- interstitial H near the interface of amorphous HfO2 on amorphous Al2O3, 1.1 Å into the amorphous Al2O3 from interface 1, bonded to 1 O at charge +1, bonded to 1 Al + 1 Hf at charge -1: TASK (remark: one site in one model; its depth differs with its charge; the same calculation in HSE06 missed its lab check) (+1/-1) charge transition level above the VBM of amorphous HfO2 2.96 eV
- gas-phase reaction Cr(CO)5(PH3) → Cr(CO)4(PH3) + CO: a collision-limit estimate on r2SCAN-D4//PBE0-D3(BJ) (remark: not checked against measurements) log10 of an upper bound on the high-pressure rate constant in s⁻¹ at 200 °C -2.6, log10 of an upper bound on the high-pressure rate constant in s⁻¹ at 300 °C 1.1, log10 of an upper bound on the high-pressure rate constant in s⁻¹ at 400 °C 3.7
- monoclinic ZrO2 (space group P21/c), Mg on Zr's site, charge 0, C1 symmetry: RPBE at r2SCAN's lattice interatomic distance d_Mg–O from the defect Mg, averaged over 4 adjacent O atoms 2.077 angstrom, oxygen–oxygen bond distance in the defect centre 1.498 angstrom
- a-In–Ga–Zn–O with cation ratio In:Ga:Zn = 5:1:6, O atom (neighbours In at 2.12 Å (which has 5 O), In at 2.15 Å (6 O), In at 2.21 Å (3 O); 3.06 Å from the defect) at an O vacancy with one H 2.1 Å away (charge -1; as H on metal; the missing O was bonded to 2 In and 2 Zn; the metals nearest to the vacant site are In at 1.4 Å, Zn at 2.2 Å, Zn at 2.6 Å, Zn at 2.7 Å and In at 2.7 Å): HSE06 ΔSCF on r2SCAN geometries (remark: not checked against measurements; a learned potential made the glass; the structure isn't a minimum in HSE06; it may ionize in a larger cell; metals trap two of the electrons, and in HSE06 such forms are almost never as stable as charge +1; without the cell's charged background, about 0.2 eV higher per unit of positive charge) O 1s binding energy relative to the average for oxygen in the defect-free film -0.71 eV
- Ti_1 on clean RuAl(110): RPBE (remark: the same calculation in r2SCAN+rVV10 missed its lab check on metal adatoms) ΔE_ads from the free atom (negative = exothermic) -5.366 eV
- 4H-SiC (space group P63mc), Ga on Si's site next to interstitial H, in its lowest form at each charge: r²SCAN (remark: the pair may not be bound; not checked against measurements) relaxation volume ΔV_rel of the -2 charge state, Fermi energy at the valence band edge 7.4 Å³, relaxation volume of the defect with charge -2, electron chemical potential at the CBM 6.7 Å³, slope of defect formation energy vs. (001) biaxial tensile strain, charge state -2, Fermi level at VBM -94 meV/%, dE_f/dε for uniaxial stress ∥ [100] (ε > 0 in tension, q = -2, EF = E_VBM, min. over orientations) -41 meV/%, max ∂E_form/∂ε for [100] uniaxial stress, tension positive, maximum taken over orientations, charge state q = -2, εF = VBM -36 meV/%
- Sb-doped AlN (P63mc, 2.78% of N sites substituted, 1.3×10²¹ cm⁻³), periodic array of neutral dopants, at the undoped r2SCAN lattice, no spin-orbit coupling: TASK on r2SCAN geometries (remark: not checked against measurements; other states lie between the host-like edges) calculated HOMO–LUMO gap of the doped supercell over the sampled k-points 3.718 eV
- a-In–Ga–Zn–O with cation ratio In:Ga:Zn = 1:1:4, Zn atom (bonded to 4 O; to 5 O without the defect; 2.47 Å from the defect) at an O vacancy (charge 0; the missing O was bonded to 2 Ga and 2 Zn; nearest metals Ga at 1.5 Å, Ga at 1.6 Å, Zn at 2.5 Å, Zn at 2.8 Å and Zn at 3.3 Å): r²SCAN (remark: such values missed their lab check; a learned potential made the glass; includes a lasting rearrangement of the glass) C_Q (e²qQ/h) of ⁶⁷Zn -14.5 MHz, electric-field-gradient (EFG) asymmetry η 0.59
- hexagonal lanthanum sesquioxide, Ni_La defect, charge +1, spin 2, about Cs symmetry, nucleus: O with 1 Ni at 1.87 Å and 3 La at 2.52 to 2.62 Å, 1.87 Å from the atom with the most spin: r2SCAN on HSE06 geometries (remark: a lower, rearranged state exists; in a test radical the isotropic part was over 25% off the all-electron value) ¹⁷O isotropic hyperfine coupling constant -14.5 MHz, ¹⁷O anisotropic hfi parameter (A∥ − a)/2 4.31 MHz
- amorphous ternary oxide containing indium and zinc in a mole ratio of 1 to 1, O atom (bonded to 1 In and 3 Zn; 2.77 Å from the defect) at interstitial H (charge -1; as H on metal; nearest metals In at 1.8 Å, In at 1.9 Å, Zn at 2.9 Å, Zn at 3.0 Å and Zn at 3.2 Å): r²SCAN (remark: not checked against measurements; a learned potential made the glass; usually not the lowest form at this charge; without the cell's charged background, about 0.2 eV higher per unit of positive charge; with the core hole its sign may differ) initial-state O 1s core-level binding energy shift relative to the O average in the defect-free film -0.10 eV, defect-induced initial-state shift in the O 1s binding energy of the same atom -0.24 eV
- zinc-blende gallium monophosphide, O_P-S_P complex, charge +1, spin 1/2, about Cs symmetry, nucleus: Ga with 4 P at 2.35 to 2.36 Å, 3.93 Å from the atom with the most spin, mean of 2 alike: HSE (remark: this charge is never the stable one; the isotropic part lacks core polarization) smallest-magnitude principal value of the ⁶⁹Ga hyperfine tensor 75.9 MHz, intermediate-magnitude principal value of the ⁶⁹Ga hyperfine tensor 77.7 MHz, largest-magnitude principal value of the ⁶⁹Ga hyperfine tensor 93.4 MHz
- a 5-atom Rh cluster on bare monoclinic WO3(001), unreacted with the surface: rev-vdW-DF2 (remark: the same calculation in r2SCAN+rVV10 missed its lab check; may include a change of the surface itself; the flat form isn't level) energy of the heaped or upright form relative to the flat-lying form -1.82 eV
- single Pt atom adsorbed on Au(111) at a biaxial strain of −1.5%: transition-state theory on PBEsol with r2SCAN+rVV10's prefactor (remark: not checked against measurements) surface-diffusion hop rate per path, lowest-barrier direction, 25 °C 1e+10 s⁻¹, surface-diffusion hop rate per path, lowest-barrier direction, 100 °C 3e+10 s⁻¹, surface-diffusion hop rate per path, lowest-barrier direction, 250 °C 1e+11 s⁻¹
- zinc-blende indium monophosphide (space group F-43m, cubic), C_P-Cd_In complex, charge -1, spin 1/2, about C3v symmetry, nucleus: P with 4 In at 2.55 to 2.61 Å, 3.93 Å from the atom with the most spin, mean of 3 alike: r2SCAN on HSE06 geometries Voronoi spin population of the atom 0.043 electrons
- amorphous HfOF2, reaction Hf* + 4 F* + 4 Hacac(g) → Hf vacancy + Hf(acac)4(g) + 4 HF(g) at a top Hf atom (originally bonded to 6 F), 1.39 nm² cell: RPBE//r2SCAN+rVV10 (remark: r2SCAN+rVV10 missed its lab check on which materials etch; one site of one small amorphous model) overall reaction energy per removed atom 2.65 eV
- reaction Ru(CH2CHCHCH2)(PhEt)(g) + 13 O2(g) → Ru(s) + 12 CO2(g) + 6 H2(g) + 2 H2O(g), PhEt: ethylbenzene: r2SCAN+rVV10//rev-vdW-DF2 (remark: this method missed its lab check, putting depositions too far uphill) reaction energy (electronic) -51.30 eV, ΔrG at 200 °C, pi = 1 bar for every gas -55.25 eV, ΔrG at 300 °C, pi = 1 bar for every gas -55.93 eV, ΔrG at 400 °C, pi = 1 bar for every gas -56.62 eV
- gaseous HfMe, name: methylhafnium: binary-encounter-Bethe (BEB) theory on Hartree-Fock orbitals with an ωB97M-V threshold (remark: not checked against measurements; its ionization threshold is unsure) electron collisional ionisation rate coefficient in a Maxwellian plasma with kT_e = 2 eV 2.4e-15 m³/s, electron collisional ionisation rate coefficient in a Maxwellian plasma with kT_e = 3 eV 1e-14 m³/s, electron collisional ionisation rate coefficient in a Maxwellian plasma with kT_e = 5 eV 3.6e-14 m³/s
- m-hafnium(IV) oxide, Nb_Hf-Si_Hf complex, charge -2, spin 1/2, about C1 symmetry: DD-PBE0 on HSE06 geometries (remark: may be spin-contaminated) summed spin population Σρ(Hf) 0.03 electrons, summed spin population Σρ(Nb) 1.49 electrons, summed spin population Σρ(O) 0.07 electrons, summed spin population Σρ(Si) -0.60 electrons
- the reaction (Cp)* → cyclo[CCHCHCHCH]* + H* on Al/Cu-terminated η2-CuAl(001) (axes b < c < a): rev-vdW-DF2 (remark: this method missed its lab check) barrier height from the adsorbed reactant to the transition state 1.41 eV
- Si–Br bond cleavage in SiH3-Br by HF2⁻ in aqueous solution, 3 further explicit waters, etchant at 1 mol/L, associative path: DLPNO-CCSD(T)/CBS//B3LYP-D4 plus ωB97M-V/SMD solvation (remark: this method missed its lab check; rough, as its top isn't a saddle) Gibbs free energy barrier at 25 °C (largest rise from the reactants or any preceding minimum) 23.8 kJ mol⁻¹, common logarithm of the transition-state theory (TST) rate per bond per second in 1 molar etchant at 25 °C 8.6
- SiH2I adsorbed on Si-terminated IrSi(011) (axes b < a < c) carrying 5.1 preadsorbed F per nm², 1.57 nm² cell: r2SCAN+rVV10//rev-vdW-DF2 (remark: the same calculation in rev-vdW-DF2 missed its lab check on clean surfaces; a bond is so stretched that an adsorbate may be little more than its pieces; an adsorbed state may be short-lived) formation energy referenced to gas-phase SiH4, HI and H2 -3.18 eV
- diffusion of the Si vacancy along the coincidence interface of C54 TiSi2(001) with Ta-terminated WC-type TaN(0001), matched at 7:19 surface cells, rotated by 4.2°, TaN strained by -1.2% and -1.8%, with a the shortest axis and c the longest: GGA-PBEsol (remark: the same calculation in r2SCAN missed its lab check; an idealized interface) segregation energy of the defect from the TiSi2 lattice interior (negative = trapped at the boundary) -1.00 eV
- Y on Mo's site in amorphous MoN, mean over sites: r²SCAN (remark: not checked against measurements; a learned potential made the glass; other atoms move most in some hops; some hops don't start from their lowest state; the glass settled further at some sites; sites were chosen for an easy hop of the host's atom) energy barrier for hopping into an adjacent Mo vacancy 0.61 eV
- isolated slab of 8 cation layers cleaved from bulk α-Al2O3 (corundum, R-3c) along the (01-12) plane, indexed on a 4.8 × 4.8 × 13.0 Å cell, 2×2 cell, bare, doped with 1 La for Al per 97 Å² cell, dopants in the outermost cation layer: PBEsol on r2SCAN+rVV10 geometries (remark: not checked against measurements) solution energy (taking up hexagonal La2O3 and giving off corundum) -0.494 eV per La, change in E_vac(dopant side) − E_vac(far side) due to doping -1.24 eV